{"compound": "Si(001) 2x1 (rest of the surface covered with Cl)", "system": "reaction SbH3(g) → SbH2* + H* (dissociative adsorption) at the two atoms of one dimer (bare Si and bare Si), cell area 2.36 nm²", "method": "rev-vdW-DF2//r²SCAN+rVV10", "remark": "not checked against measurements", "energy change on reactant adsorption (adsorbed minus separated) [eV]": -1.06, "ΔE_rxn (separated reactants → product) [eV]": -2.62}
{"compound": "silanol-terminated SiO2(101) in the α-cristobalite structure, α_OH = 4.9 OH/nm² (single silanols only)", "system": "reaction O-H* + SiMe3(NC4H8) → O-SiMe3* + pyrrolidine (first ligand exchange), 1.63 nm² supercell", "method": "RPBE//r²SCAN+rVV10", "remark": "not checked against measurements", "energy of adsorption before reaction, with negative values for bound states [eV]": 0.07, "energy change on going from the separated reactants to the separated products [eV]": -0.65, "E_rxn at the most stable site found (separated products vs. separated reactants) [eV]": -0.61}
{"compound": "bare germanium (001) wafer surface, 2×1 reconstructed", "system": "reaction GeCl2(g) → GeCl2* (addition to dangling bonds; the Ge atom bridges the two sites) at neighbouring atoms of two dimers in one row (bare Ge and bare Ge), 2.56 nm² supercell", "method": "rev-vdW-DF2//r²SCAN+rVV10", "remark": "not checked against measurements; one of the step's bonds has already formed", "energy of adsorption before reaction, with negative values for bound states [eV]": -0.80}
{"compound": "Si0.5Ge0.5(100)-2×1 capped with one H per dimer atom", "system": "etch step (*Ge)2(*GeH)SiF + HF(g) → (*Ge)2SiF2 + *GeH2 (HF breaking the Si-Ge dimer bond), initial first coordination shell of one Si: F at 1.61 Å and Ge at 2.38, 2.39, 2.45 Å, in-plane cell area 1.22 nm²", "method": "r²SCAN+rVV10", "remark": "not checked against measurements; one random arrangement of the alloy", "energy of adsorption before the reaction step (negative if bound) [eV]": -0.32, "ΔE from the separated reactants to the product [eV]": -1.48}
{"compound": "β-Si3N4(0001) surface with 6.0 NH2/nm² and 6.0 NH/nm²", "system": "reaction N-H* + Si(OEt)4 → N-Si(OEt)3* + EtOH (first ligand exchange), 1.50 nm² supercell", "method": "rev-vdW-DF2//r²SCAN+rVV10", "remark": "not checked against measurements", "energy of adsorption before reaction, with negative values for bound states [eV]": -0.74, "energy change on going from the separated reactants to the separated products [eV]": -0.08, "E_rxn at the most stable site found (separated products vs. separated reactants) [eV]": -0.17, "reaction energy from separated reactants to adsorbed products, before desorption [eV]": -0.28, "energy cost of desorbing the gaseous product from the surface [eV]": 0.20}
{"compound": "clean GaN (10-10)", "system": "reaction AlCl3(g) → AlCl2* + Cl* (dissociative adsorption; AlCl2 goes to the Ga atom and Cl to the N atom) at two bonded surface atoms (bare Ga and bare N), 1.32 nm² supercell", "method": "rev-vdW-DF2//r²SCAN+rVV10", "remark": "not checked against measurements", "energy of adsorption before reaction, with negative values for bound states [eV]": -3.05, "ΔE_rxn from the separated reactants to the product [eV]": 0.68, "reaction energy for the lowest-energy site found, from separated reactants to product [eV]": -3.21}
{"compound": "OH/4H-SiC(0001) (1 OH per surface Si site)", "system": "etch step (*C)3Si(OH) + HCl(g) → (*C)2SiCl(OH) + *CH (HCl breaking the Si-C back bond), cell area 0.98 nm²", "method": "HSE06-D3(BJ)//r²SCAN+rVV10 with a ωB97M-V cluster correction", "remark": "not checked against measurements; on the hexagonally stacked one of this polytype's two terraces", "energy change on adsorption of the intact reactant (negative if bound) [eV]": -0.31, "reaction energy ΔE_r (product relative to isolated reactants) [eV]": 2.83}
{"compound": "hydroxylated anatase-phase TiO2 (001), terminal OH site density 4.7 per nm²", "system": "reaction O-Ti(OiPr)3* + O3 → O-Ti(OiPr)2(OCMe2-OOOH)* (oxidant's insertion; following O-H* + Ti(OiPr)4 → O-Ti(OiPr)3* + iPrOH; the grafted Ti is bonded to one O and one OH of the surface), 1.28 nm² supercell", "method": "r²SCAN+rVV10", "remark": "not checked against measurements", "energy of adsorption before reaction, with negative values for bound states [eV]": -0.45, "ΔE_rxn from the separated reactants to the product [eV]": -2.66}
{"compound": "amorphous HfO2 with 6.7×10¹⁴ OH/cm²", "system": "reaction O-H* + AlEt3 → O-AlEt2* + C2H6 (first ligand exchange), 1.19 nm² supercell", "method": "rev-vdW-DF2//r²SCAN+rVV10", "remark": "not checked against measurements; one patch of a glass that a learned potential made", "energy of adsorption before reaction, with negative values for bound states [eV]": -1.66, "energy change on going from the separated reactants to the separated products [eV]": -2.99, "E_rxn at the most stable site found (separated products vs. separated reactants) [eV]": -3.24, "reaction energy from separated reactants to adsorbed products, before desorption [eV]": -3.28, "energy cost of desorbing the gaseous product from the surface [eV]": 0.28}
{"compound": "clean Si(001)-(2×1) surface with one P substituted just below the reaction site", "system": "reaction AsH3(g) → AsH2* + H* (dissociative adsorption) at the two atoms of one dimer (bare Si and bare Si), 2.36 nm² supercell", "method": "rev-vdW-DF2//r²SCAN+rVV10", "remark": "not checked against measurements; the adsorbed state is at another site", "energy of adsorption before reaction, with negative values for bound states [eV]": -0.84}